First-principles data

[r2SCAN+rVV10] Ba/F co-substituted TiO₂ (α-PbO₂ type, 8 f.u., 1 Ba replacing Ti and 2 F replacing O), lowest arrangement found, stress-free, space group P1 (remark: not checked against measurements; the α-PbO2-type cell is partly reconstructed; the α-PbO2-type cell's phonons weren't tested): average length of the bonds to titanium = 1.899 Å, effective coordination number of Ti = 4.9, average length of the bonds to barium = 2.700 Å, effective coordination number of Ba = 8.6
[r2SCAN+rVV10] periodic (100) heterostructure of rutile-structured TiO₂ and SiO₂, 3 and 1 cation planes in turn, stress-free, space group P2/m (remark: not checked against measurements): average length of the bonds to titanium = 1.942 Å, shortest nearest-neighbour bond length at Ti sites = 1.901 Å, effective coordination number of Ti = 5.9, maximum displacement d_max of Ti from its ideal site = 0.11 Å, average length of the bonds to silicon = 1.813 Å, shortest nearest-neighbour bond length at Si sites = 1.763 Å
[r2SCAN+rVV10] TiO₂ with a rutile-type crystal structure, (001) film at -2% biaxial strain, space group P42/mnm (remark: not checked against measurements): average length of the bonds to titanium = 1.941 Å, shortest nearest-neighbour bond length at Ti sites = 1.931 Å, effective coordination number of Ti = 6, maximum displacement d_max of Ti from its ideal site = 0.00 Å, maximum displacement d_max of O from its ideal site = 0.01 Å
[r2SCAN+rVV10] 8-formula-unit anatase TiO₂ cell containing 1 Bi_Ti and 1 F_O, lowest arrangement found, stress-free, space group Cm (remark: not checked against measurements; functionals give different space groups): average length of the bonds to titanium = 1.938 Å, shortest nearest-neighbour bond length at Ti sites = 1.846 Å, effective coordination number of Ti = 5.8, maximum displacement d_max of Ti from its ideal site = 0.31 Å, average length of the bonds to bismuth = 2.295 Å, shortest nearest-neighbour bond length at Bi sites = 2.194 Å
[r2SCAN+rVV10] anatase TiO₂ co-doped with 1 Al substituting for Ti and 1 interstitial H per 8 formula units, lowest arrangement found, stress-free, space group P1 (remark: not checked against measurements): average length of the bonds to titanium = 1.942 Å, shortest nearest-neighbour bond length at Ti sites = 1.839 Å, effective coordination number of Ti = 5.8, maximum displacement d_max of Ti from its ideal site = 0.14 Å, average length of the bonds to aluminum = 1.899 Å, shortest nearest-neighbour bond length at Al sites = 1.851 Å
[r2SCAN+rVV10] Y-doped rutile TiO₂ with 1 Y replacing Ti and 1 interstitial Li per 8 formula units, lowest arrangement found, stress-free, space group P1 (remark: not checked against measurements): average length of the bonds to titanium = 1.927 Å, shortest nearest-neighbour bond length at Ti sites = 1.782 Å, effective coordination number of Ti = 5.2, maximum displacement d_max of Ti from its ideal site = 0.40 Å, average length of the bonds to yttrium = 2.225 Å, shortest nearest-neighbour bond length at Y sites = 2.193 Å
[r2SCAN+rVV10] anatase TiO2 with 4 interstitial H and 1 Ti vacancy in 16 formula units, lowest arrangement found, stress-free, space group P-4 (remark: not checked against measurements): average length of the bonds to titanium = 1.943 Å, effective coordination number of Ti = 5.9, average length of the bonds to hydrogen = 0.993 Å, effective coordination number of H = 1
[r2SCAN+rVV10] Sc-substituted anatase TiO₂ with 2 Sc on the Ti sublattice and 1 vacancy on the O sublattice per 24 f.u., lowest arrangement found, stress-free, space group Pmm2 (remark: not checked against measurements): average length of the bonds to titanium = 1.937 Å, shortest nearest-neighbour bond length at Ti sites = 1.748 Å, effective coordination number of Ti = 5.8, maximum displacement d_max of Ti from its ideal site = 0.23 Å, average length of the bonds to scandium = 2.070 Å, shortest nearest-neighbour bond length at Sc sites = 2.012 Å
[r2SCAN+rVV10] anatase TiO2 with 1 Ga for Ti and 1 Sb for Ti in 8 formula units, lowest arrangement found, stress-free, space group P-42m (remark: not checked against measurements): average length of the bonds to titanium = 1.948 Å, shortest nearest-neighbour bond length at Ti sites = 1.890 Å, effective coordination number of Ti = 5.9, maximum displacement d_max of Ti from its ideal site = 0.07 Å, average length of the bonds to gallium = 1.960 Å, shortest nearest-neighbour bond length at Ga sites = 1.932 Å
[r2SCAN+rVV10] anatase TiO2 with 2 Si for Ti in 8 formula units, one quasi-random cell, stress-free, space group C2/m (remark: not checked against measurements): average length of the bonds to titanium = 1.936 Å, shortest nearest-neighbour bond length at Ti sites = 1.905 Å, effective coordination number of Ti = 5.9, maximum displacement d_max of Ti from its ideal site = 0.08 Å, average length of the bonds to silicon = 1.799 Å, shortest nearest-neighbour bond length at Si sites = 1.791 Å
[r2SCAN+rVV10] rutile TiO₂ supercell (8 formula units) with 1 Hf substituting for Ti, (001) film at +2% biaxial strain, space group C2 (remark: not checked against measurements): average length of the bonds to titanium = 1.956 Å, shortest nearest-neighbour bond length at Ti sites = 1.864 Å, effective coordination number of Ti = 5.6, maximum displacement d_max of Ti from its ideal site = 0.19 Å, average length of the bonds to hafnium = 2.071 Å, shortest nearest-neighbour bond length at Hf sites = 2.058 Å
[r2SCAN+rVV10] rutile TiO₂ codoped with 1 Y_Ti and 1 Cl_O per 8 f.u., lowest arrangement found, stress-free, space group Cm (remark: not checked against measurements; its symmetry isn't settled): average length of the bonds to titanium = 1.922 Å, shortest nearest-neighbour bond length at Ti sites = 1.760 Å, effective coordination number of Ti = 5.1, maximum displacement d_max of Ti from its ideal site = 0.44 Å, average length of the bonds to yttrium = 2.249 Å, shortest nearest-neighbour bond length at Y sites = 2.228 Å
[r2SCAN+rVV10] rutile TiO2 with 2 La for Ti and 1 O vacancy in 12 formula units, lowest arrangement found, stress-free, space group P1 (remark: not checked against measurements; the rutile cell is probably only metastable; the rutile cell is partly reconstructed; the rutile cell can't hold a distortion that may lower it): average length of the bonds to titanium = 1.912 Å, shortest nearest-neighbour bond length at Ti sites = 1.743 Å, effective coordination number of Ti = 5, maximum displacement d_max of Ti from its ideal site = 0.98 Å, average length of the bonds to lanthanum = 2.461 Å, shortest nearest-neighbour bond length at La sites = 2.287 Å
[r2SCAN+rVV10] Ga-substituted anatase TiO₂ with 2 Ga on the Ti sublattice and 1 vacancy on the O sublattice per 16 f.u., lowest arrangement found, stress-free, space group P2/m (remark: not checked against measurements; its symmetry isn't settled): average length of the bonds to titanium = 1.935 Å, shortest nearest-neighbour bond length at Ti sites = 1.777 Å, effective coordination number of Ti = 5.8, maximum displacement d_max of Ti from its ideal site = 0.25 Å, average length of the bonds to gallium = 1.919 Å, shortest nearest-neighbour bond length at Ga sites = 1.895 Å
[r2SCAN+rVV10] anatase-type TiO₂ with Ti-site co-doping by 2 Al and 2 Ta per 8 formula units, lowest arrangement found, stress-free, space group C222 (remark: not checked against measurements): average length of the bonds to titanium = 1.946 Å, effective coordination number of Ti = 5.9, average length of the bonds to tantalum = 1.971 Å, effective coordination number of Ta = 6, average length of the bonds to aluminum = 1.904 Å, effective coordination number of Al = 6
[r2SCAN+rVV10] periodic (110) heterostructure of rutile-structured TiO₂ and GeO₂, 1 and 3 cation planes in turn, stress-free, space group Pmmm (remark: not checked against measurements): average length of the bonds to titanium = 1.925 Å, shortest nearest-neighbour bond length at Ti sites = 1.900 Å, effective coordination number of Ti = 6, maximum displacement d_max of Ti from its ideal site = 0.00 Å, average length of the bonds to germanium = 1.897 Å, shortest nearest-neighbour bond length at Ge sites = 1.882 Å
[r2SCAN+rVV10] Sr-doped rutile TiO₂ with 1 Sr replacing Ti and 2 interstitial H per 8 formula units, lowest arrangement found, stress-free, space group Cm (remark: not checked against measurements; the rutile cell is partly reconstructed): average length of the bonds to titanium = 1.923 Å, shortest nearest-neighbour bond length at Ti sites = 1.807 Å, effective coordination number of Ti = 5.2, maximum displacement d_max of Ti from its ideal site = 0.53 Å, average length of the bonds to strontium = 2.403 Å, shortest nearest-neighbour bond length at Sr sites = 2.335 Å
[r2SCAN+rVV10] rutile TiO2, (100) film strained 25% of the way to the lattice of RhO2, space group Pnnm (remark: not checked against measurements): average length of the bonds to titanium = 1.958 Å, shortest nearest-neighbour bond length at Ti sites = 1.954 Å, effective coordination number of Ti = 6, maximum displacement d_max of Ti from its ideal site = 0.00 Å, maximum displacement d_max of O from its ideal site = 0.01 Å
[r2SCAN+rVV10] anatase TiO2 with 1 Y for Ti and 1 Sb for Ti in 8 formula units, lowest arrangement found, stress-free, space group P1 (remark: not checked against measurements): average length of the bonds to titanium = 1.939 Å, shortest nearest-neighbour bond length at Ti sites = 1.765 Å, effective coordination number of Ti = 5.7, maximum displacement d_max of Ti from its ideal site = 0.29 Å, average length of the bonds to yttrium = 2.214 Å, shortest nearest-neighbour bond length at Y sites = 2.137 Å
[r2SCAN+rVV10] 8-formula-unit anatase TiO₂ cell containing 2 P_Ti and 2 N_O, lowest arrangement found, stress-free, space group P21 (remark: not checked against measurements): average length of the bonds to titanium = 1.932 Å, shortest nearest-neighbour bond length at Ti sites = 1.790 Å, effective coordination number of Ti = 5.4, maximum displacement d_max of Ti from its ideal site = 0.27 Å, average length of the bonds to phosphorus = 1.584 Å, shortest nearest-neighbour bond length at P sites = 1.544 Å
[r2SCAN+rVV10] rutile TiO₂ supercell (8 formula units) with 1 Ge substituting for Ti, (110) film clamped to the lattice of MoO2, space group Cm (remark: not checked against measurements; for one orientation of the dopants): average length of the bonds to titanium = 1.919 Å, shortest nearest-neighbour bond length at Ti sites = 1.811 Å, effective coordination number of Ti = 5.5, maximum displacement d_max of Ti from its ideal site = 0.28 Å, average length of the bonds to germanium = 1.855 Å, shortest nearest-neighbour bond length at Ge sites = 1.845 Å
[r2SCAN+rVV10] anatase-type TiO₂ with Te occupying 2 of the Ti sites in 8 formula units, one quasi-random cell, stress-free, space group P-1 (remark: not checked against measurements): average length of the bonds to titanium = 1.920 Å, effective coordination number of Ti = 5.4, average length of the bonds to tellurium = 1.967 Å, effective coordination number of Te = 3.8
[r2SCAN+rVV10] anatase TiO2 with 1 Nd for Ti and 1 F for O in 8 formula units, lowest arrangement found, stress-free, space group Cm (remark: not checked against measurements): average length of the bonds to titanium = 1.938 Å, effective coordination number of Ti = 5.8, average length of the bonds to neodymium = 2.316 Å, effective coordination number of Nd = 5.7
[r2SCAN+rVV10] Ga-doped rutile TiO₂ with 2 Ga replacing Ti and 2 interstitial H per 8 formula units, lowest arrangement found, stress-free, space group P1 (remark: not checked against measurements): average length of the bonds to titanium = 1.941 Å, shortest nearest-neighbour bond length at Ti sites = 1.817 Å, effective coordination number of Ti = 5.6, maximum displacement d_max of Ti from its ideal site = 0.24 Å, average length of the bonds to gallium = 1.977 Å, shortest nearest-neighbour bond length at Ga sites = 1.945 Å